Relaxed structures from a DFT study of interstitial H near the interface of Al2O3 on Si(001)

They can include metastable forms and reference structures, such as a clean host or a free molecule. Learned potentials proposed many of the starting structures, and made any amorphous part.

A periodic cell (Al54H5O93Si104, charge +1), relaxed in r2SCAN:
256
Lattice="10.8885 0 0 0 10.8885 0 0.0498 0.3116 31.9149" pbc="T T T"
O 1.418 4.247 0.049
O 4.011 7.097 0.094
Si 8.362 2.601 0.523
Si 0.21 5.307 0.517
Si 5.025 5.879 0.495
Si 7.846 9.042 0.512
Si 5.932 10.487 0.487
Si 10.721 0.502 0.656
Si 2.538 3.194 0.672
Si 3.012 8.261 0.694
H 7.767 7.502 1
Si 6.865 1.367 1.833
Si 1.366 6.967 1.792
Si 9.552 4.169 1.871
Si 9.555 9.776 1.909
Si 1.435 1.574 1.965
Si 4.069 4.329 1.989
Si 6.662 6.796 1.964
Si 4.282 9.678 1.989
Si 2.833 0.167 3.236
Si 5.502 2.844 3.152
Si 8.215 5.542 3.225
Si 0.037 8.313 3.175
Si 10.892 2.876 3.323
Si 2.693 5.678 3.305
Si 8.204 0.175 3.352
Si 5.544 8.325 3.381
Si 4.148 1.545 4.603
Si 6.832 4.194 4.581
Si 1.378 4.265 4.646
Si 9.551 6.976 4.575
Si 1.412 9.683 4.553
Si 9.57 1.524 4.692
Si 4.109 6.964 4.664
Si 6.902 9.67 4.718
Si 0.069 0.137 5.967
Si 5.486 0.172 5.994
Si 2.764 2.888 5.968
Si 8.193 2.89 6.004
Si 0.019 5.625 5.979
Si 5.484 5.571 5.96
Si 2.752 8.348 5.977
Si 8.243 8.295 6.028
Si 1.41 1.511 7.334
Si 4.124 4.236 7.331
Si 9.557 4.26 7.349
Si 6.842 6.931 7.344
Si 1.4 6.977 7.341
Si 4.111 9.694 7.345
Si 9.609 9.681 7.349
Si 6.846 1.523 7.368
Si 2.752 0.152 8.71
Si 8.234 0.151 8.699
Si 0.031 2.871 8.689
Si 5.474 2.894 8.703
Si 2.772 5.601 8.686
Si 8.205 5.6 8.721
Si 0.059 8.335 8.714
Si 5.478 8.315 8.69
Si 4.118 1.52 10.039
Si 1.399 4.239 10.034
Si 6.863 9.673 10.043
Si 9.57 1.515 10.091
Si 6.846 4.236 10.073
Si 4.131 6.948 10.07
Si 9.567 6.992 10.053
Si 1.395 9.685 10.097
Si 5.519 0.185 11.366
Si 2.741 2.856 11.387
Si 8.174 2.863 11.443
Si 0.04 5.621 11.372
Si 5.532 5.618 11.443
Si 2.758 8.3 11.424
Si 8.209 8.327 11.44
Si 0.027 0.146 11.477
Si 4.157 4.183 12.693
Si 9.536 4.298 12.711
Si 4.18 9.693 12.673
Si 1.401 1.526 12.809
Si 6.827 1.487 12.839
Si 1.376 6.939 12.785
Si 6.901 6.971 12.855
Si 9.517 9.688 12.854
Si 2.817 5.524 14.008
Si 10.839 2.947 14.058
Si 5.525 8.428 14.101
Si 2.849 10.995 14.06
Si 5.443 2.866 14.165
Si 8.267 5.576 14.231
Si 10.871 8.28 14.169
Si 8.146 0.151 14.279
Si 4.142 6.98 15.257
Si 1.438 4.197 15.364
Si 1.427 9.682 15.369
Si 9.493 1.665 15.52
Si 6.818 4.2 15.534
Si 4.095 1.475 15.556
Si 9.591 6.945 15.688
Si 6.76 9.685 15.718
Si 0.451 0.611 16.417
Si 2.155 2.287 16.568
Si 5.675 5.908 16.643
Si 2.666 8.146 16.614
Si 0.514 5.81 16.759
Si 7.947 2.735 17.038
Si 7.964 8.101 17.029
Si 5.586 0.434 17.092
O 1.568 7.023 17.161
O 6.844 6.902 17.29
O 6.96 1.389 17.502
H 0.135 0.321 17.843
H 4.874 5.366 17.757
O 3.6 8.732 17.782
O 2.204 2.36 18.229
O 0.428 5.039 18.201
O 8.512 8.759 18.393
O 8.281 3.36 18.465
O 5.19 0.378 18.727
Al 1.077 3.634 19.24
Al 1.619 0.858 19.278
O 1.513 10.033 19.26
Al 7.025 0.897 19.402
Al 3.744 8.28 19.441
O 8.786 0.624 19.588
O 2.522 4.683 19.563
O 5.448 7.637 19.572
O 0.351 2.061 19.673
Al 1.18 6.057 19.739
O 5.446 4.706 19.809
O 7.936 5.633 19.841
Al 8.653 9.652 19.924
Al 6.273 6.177 20.001
O 2.264 7.483 19.99
Al 7.625 3.796 20.133
O 10.705 7.215 20.077
O 6.585 2.305 20.308
Al 0.87 8.789 20.337
O 6.912 10.181 20.318
Al 4.442 0.209 20.415
O 2.898 1.053 20.501
Al 3.924 4.437 20.549
Al 9.833 1.618 20.615
O 0.313 4.684 20.575
Al 9.132 6.652 20.684
O 4.293 9.402 20.701
O 10.185 9.642 20.788
Al 6.037 8.715 20.964
O 9.075 3.153 21.147
O 8.092 8.126 21.073
O 4.146 3.047 21.608
O 6.117 6.642 21.757
O 5.228 0.743 21.922
O 10.614 0.945 22.033
Al 2.834 1.911 22.049
O 6.937 4.072 22.04
O 3.42 5.506 21.981
Al 5.858 2.512 22.051
Al 10.44 4.456 22.129
O 1.392 9.219 22.094
O 9.093 5.711 22.215
O 1.547 3.117 22.381
Al 10.661 10.047 22.499
Al 4.664 6.481 22.725
O 6.233 9.147 22.732
O 7.373 1.683 22.9
Al 8.22 8.461 22.873
Al 6.68 10.942 22.897
Al 8.335 3.132 22.957
Al 2.185 4.659 22.956
O 0.729 5.617 23.044
Al 7.235 5.592 23.076
O 3.996 7.975 23.248
O 10.009 8.32 23.163
O 8.364 10.232 23.247
O 2.188 0.891 23.314
O 10.08 3.189 23.43
Al 2.44 8.775 23.391
Al 0.442 1.831 23.484
O 5.293 2.749 23.949
Al 10.916 7.007 23.927
O 7.672 7.161 23.941
O 5.501 5.591 23.964
O 10.777 10.82 24.235
O 7.961 4.365 24.294
Al 4.995 9.186 24.262
O 2.997 4.171 24.43
O 5.745 10.836 24.49
O 1.478 7.847 24.559
Al 4.767 4.228 24.687
O 3.208 9.756 24.722
Al 9.159 10.487 24.825
Al 2.147 0.447 25.062
Al 5.083 1.434 25.063
O 1.044 2.069 25.277
O 10.268 6.18 25.345
Al 8.883 5.085 25.57
Al 7.416 7.694 25.622
O 5.729 8.306 25.636
O 3.453 1.581 25.666
O 8.579 9.051 25.697
Al 2.332 3.156 25.821
O 8.575 0.608 26.183
Al 2.024 8.465 26.171
O 7.738 6.121 26.434
O 1.448 10.24 26.424
O 5.884 2.023 26.542
O 4.525 4.367 26.468
O 1.858 4.905 26.6
O 3.488 7.455 26.737
O 9.883 4.253 26.797
Al 0.287 5.779 26.901
Al 3.422 5.725 27.032
Al 7.365 1.382 27.155
O 0.819 7.549 27.174
Al 8.244 9.773 27.349
Al 5.204 8.133 27.402
O 2.769 2.891 27.691
Al 4.745 2.881 27.651
O 7.256 8.318 27.683
Al 0.417 10.889 27.713
Al 9.677 3.002 27.965
O 9.952 9.75 27.959
O 7.97 2.667 28.148
Al 7.626 6.617 28.155
O 7.063 10.911 28.214
O 10.631 1.55 28.308
O 5.671 6.563 28.252
O 4.685 9.437 28.376
O 9.44 6.924 28.533
Al 10.66 8.158 28.475
O 0.51 5.266 28.678
O 4.446 1.373 28.765
Al 1.912 4.227 28.752
O 3.335 5.296 28.814
Al 2.716 1.566 28.919
O 5.619 3.786 28.936
O 1.802 10.968 28.918
Al 5.458 10.774 29.091
O 7.962 5.25 29.286
Al 5.013 5.405 29.379
Al 7.302 3.653 29.502
Al 9.815 5.436 29.6
O 9.898 3.535 29.663
O 1.66 2.743 29.839
O 0.559 8.604 29.901
Al 10.877 2.114 30.129
Al 1.408 9.97 30.352
O 5.686 10.932 30.828
O 0.413 0.476 31.016
O 5.508 5.548 31.015
H 8.27 8.941 31.043
O 7.526 3.175 31.136
O 10.258 6.03 31.172
H 3.409 2.886 31.513
O 2.618 9.645 31.497
O 9.786 2.02 31.875

A periodic cell (Al54H5O93Si104, net moment 1 μB), relaxed in HSE06:
256
Lattice="10.8885 0 0 0 10.8885 0 0.0498 0.3116 31.9149" pbc="T T T"
O 1.432 4.234 0.087
O 4.034 7.095 0.129
Si 7.96 9.195 0.192
Si 0.222 5.29 0.544
Si 5.111 5.928 0.531
Si 5.953 10.449 0.468
Si 8.373 2.584 0.551
Si 10.723 0.48 0.701
Si 2.56 3.197 0.726
Si 3.028 8.242 0.73
Si 6.854 1.341 1.829
Si 1.375 6.95 1.821
Si 9.552 4.166 1.894
Si 6.755 6.912 1.941
Si 9.51 9.713 1.873
Si 1.443 1.571 1.991
Si 4.116 4.352 1.992
Si 4.309 9.666 2.004
Si 2.846 0.154 3.242
Si 5.518 2.841 3.157
Si 8.197 5.568 3.206
Si 0.018 8.303 3.171
Si 8.199 0.136 3.33
Si 10.892 2.864 3.34
Si 2.713 5.663 3.32
Si 5.545 8.286 3.394
Si 1.408 9.671 4.547
Si 4.159 1.54 4.605
Si 6.849 4.197 4.576
Si 9.553 6.956 4.575
Si 9.556 1.496 4.681
Si 1.385 4.253 4.653
Si 4.102 6.964 4.686
Si 6.89 9.656 4.715
Si 0.069 0.128 5.96
Si 5.493 0.165 5.996
Si 2.772 2.878 5.971
Si 8.193 2.876 5.997
Si 0.024 5.618 5.982
Si 5.491 5.564 5.956
Si 2.738 8.34 5.986
Si 8.247 8.288 6.021
Si 1.412 1.501 7.33
Si 4.133 4.23 7.33
Si 9.561 4.244 7.343
Si 6.847 6.926 7.339
Si 4.111 9.688 7.342
Si 9.611 9.671 7.345
Si 6.85 1.516 7.37
Si 1.397 6.969 7.35
Si 2.756 0.146 8.708
Si 8.241 0.144 8.696
Si 0.037 2.864 8.685
Si 5.479 2.888 8.703
Si 2.78 5.596 8.684
Si 8.211 5.592 8.713
Si 0.058 8.33 8.717
Si 5.483 8.31 8.684
Si 4.122 1.514 10.037
Si 1.407 4.232 10.028
Si 6.87 9.667 10.037
Si 9.577 1.509 10.087
Si 6.851 4.233 10.068
Si 4.139 6.945 10.066
Si 9.569 6.984 10.051
Si 1.4 9.681 10.094
Si 5.527 0.181 11.359
Si 2.747 2.852 11.385
Si 8.182 2.861 11.436
Si 0.05 5.617 11.364
Si 5.54 5.617 11.439
Si 2.767 8.298 11.419
Si 8.214 8.322 11.436
Si 0.035 0.144 11.474
Si 4.165 4.182 12.689
Si 9.546 4.295 12.701
Si 4.19 9.691 12.669
Si 1.408 1.524 12.81
Si 6.834 1.488 12.831
Si 1.386 6.936 12.777
Si 9.525 9.685 12.846
Si 6.907 6.968 12.853
Si 2.826 5.524 14.004
Si 10.844 2.946 14.053
Si 5.533 8.426 14.098
Si 2.865 10.998 14.055
Si 5.454 2.869 14.159
Si 8.282 5.576 14.22
Si 10.882 8.279 14.158
Si 8.155 0.152 14.267
Si 4.157 6.973 15.257
Si 1.441 4.198 15.356
Si 1.446 9.675 15.353
Si 9.501 1.661 15.513
Si 6.838 4.2 15.525
Si 4.105 1.482 15.552
Si 9.602 6.949 15.678
Si 6.772 9.691 15.708
Si 0.472 0.611 16.391
Si 2.158 2.292 16.557
Si 5.703 5.909 16.638
Si 2.676 8.139 16.607
Si 0.52 5.811 16.752
Si 7.958 2.733 17.035
Si 7.979 8.111 17.019
Si 5.601 0.442 17.083
O 1.571 7.024 17.139
O 6.857 6.92 17.271
O 6.973 1.389 17.498
H 0.163 0.32 17.82
H 4.927 5.357 17.764
O 3.588 8.716 17.793
O 2.177 2.364 18.219
O 0.439 5.051 18.201
O 8.521 8.765 18.385
O 8.284 3.354 18.464
O 5.2 0.388 18.717
Al 1.062 3.634 19.244
Al 1.609 0.862 19.28
O 1.485 10.041 19.285
Al 7.027 0.897 19.401
Al 3.728 8.272 19.451
O 8.784 0.614 19.6
O 2.498 4.675 19.601
O 5.426 7.615 19.614
O 0.343 2.059 19.679
O 5.407 4.709 19.826
Al 1.158 6.053 19.75
O 7.916 5.617 19.859
Al 8.645 9.64 19.926
Al 6.255 6.157 20.049
O 2.242 7.482 19.995
Al 7.637 3.78 20.138
O 10.688 7.209 20.093
O 6.582 2.304 20.306
O 6.908 10.172 20.302
Al 4.445 0.222 20.401
Al 0.853 8.788 20.354
O 2.9 1.063 20.493
Al 9.832 1.605 20.625
Al 3.902 4.433 20.581
O 0.275 4.681 20.57
Al 9.118 6.637 20.701
O 4.286 9.416 20.681
O 10.164 9.627 20.807
Al 6.023 8.729 20.961
O 8.075 8.112 21.079
O 9.068 3.135 21.153
O 4.136 3.038 21.629
O 6.115 6.612 21.795
O 5.233 0.738 21.91
O 10.616 0.931 22.036
O 3.412 5.5 22.01
Al 2.816 1.907 22.052
Al 5.856 2.505 22.057
O 6.934 4.059 22.051
Al 10.438 4.444 22.14
O 1.373 9.207 22.113
O 9.087 5.696 22.227
O 1.535 3.117 22.377
Al 10.64 10.037 22.516
O 6.215 9.145 22.727
Al 4.66 6.471 22.756
O 7.366 1.675 22.902
Al 8.205 8.448 22.883
Al 6.667 10.937 22.903
Al 8.328 3.125 22.961
Al 2.176 4.647 22.975
O 0.722 5.608 23.051
Al 7.226 5.579 23.096
O 9.994 8.307 23.181
O 8.347 10.219 23.25
O 2.175 0.888 23.32
O 3.984 7.971 23.255
O 10.074 3.17 23.428
Al 2.426 8.77 23.407
Al 0.432 1.809 23.498
Al 10.906 6.995 23.944
O 5.294 2.737 23.962
O 5.49 5.572 23.988
O 7.656 7.154 23.954
O 10.743 10.827 24.239
O 7.966 4.356 24.301
Al 4.981 9.183 24.271
O 2.99 4.147 24.435
O 5.728 10.833 24.487
O 1.467 7.843 24.572
Al 4.754 4.207 24.702
O 3.2 9.758 24.718
Al 9.132 10.483 24.834
Al 2.15 0.449 25.078
Al 5.084 1.43 25.083
O 1.051 2.061 25.279
O 10.266 6.156 25.355
Al 8.88 5.069 25.589
Al 7.401 7.686 25.642
O 5.712 8.297 25.639
O 3.453 1.579 25.679
O 8.554 9.048 25.694
Al 2.329 3.155 25.843
O 8.54 0.595 26.19
Al 2.006 8.449 26.193
O 7.734 6.108 26.439
O 1.445 10.233 26.437
O 4.505 4.351 26.479
O 5.884 2.026 26.556
O 1.855 4.907 26.584
O 9.874 4.229 26.811
O 3.475 7.441 26.75
Al 0.283 5.758 26.917
Al 3.408 5.71 27.057
Al 7.354 1.375 27.186
O 0.804 7.532 27.179
Al 5.196 8.117 27.412
Al 8.225 9.767 27.351
O 2.748 2.893 27.708
Al 4.739 2.878 27.672
O 7.252 8.296 27.668
Al 0.418 10.866 27.75
O 9.938 9.736 27.935
Al 9.68 2.988 27.999
O 7.972 2.651 28.178
Al 7.626 6.598 28.163
O 7.041 10.893 28.22
O 10.629 1.531 28.334
O 5.665 6.55 28.258
O 4.685 9.429 28.368
O 9.441 6.902 28.536
Al 10.641 8.151 28.473
O 0.515 5.245 28.679
O 4.43 1.371 28.751
Al 1.912 4.211 28.806
O 3.334 5.281 28.833
Al 2.705 1.564 28.936
O 1.807 10.96 28.939
O 5.618 3.785 28.954
Al 5.433 10.766 29.109
O 7.972 5.233 29.286
Al 5.015 5.407 29.412
Al 7.302 3.645 29.532
Al 9.822 5.421 29.62
O 9.912 3.523 29.682
O 1.659 2.729 29.863
O 0.551 8.633 29.869
Al 10.875 2.097 30.179
Al 1.407 9.969 30.386
O 5.575 10.95 30.837
O 5.528 5.575 31.032
H 8.532 10.364 30.98
O 0.44 0.479 31.056
O 7.552 3.178 31.157
O 10.3 6.008 31.176
H 7.982 8.152 31.488
O 2.597 9.598 31.524
H 3.397 2.873 31.552
O 9.806 2.012 31.902
